Q: What does rev-vdW-DF2 give for SnGe3Se3Te (Pm)?
A: The frequency of the lowest Γ-point optical mode (negative values denote imaginary frequencies) is 20.75 cm⁻¹.